DFT results

Task: estimate the rev-vdW-DF2 result for SiH3 adsorbed on Mo(110) precovered with 10.7 Si per nm² (1.12 nm² cell).
Answer: total net Bader charge summed over the adsorbate atoms 0.17 e, work-function difference between the surface with and without the adsorbate -0.16 eV and wavenumber of the stiffest harmonic adsorbate mode 2157 cm-1

Q: What does r2SCAN+rVV10 give for N$_{2}$H$_{4}$ adsorbed on 4H-SiC(0001) with monolayer H termination of the top Si atoms (coverage 1.02 per nm², intact)?
A: The q$_{ads}$ (Bader, net) is -0.01 e and the change in vacuum level on adsorption is 0.17 eV.